Within HSE, In₂ScY₃N₆ (No. 47) is found to have a computed band gap of 1.36 eV.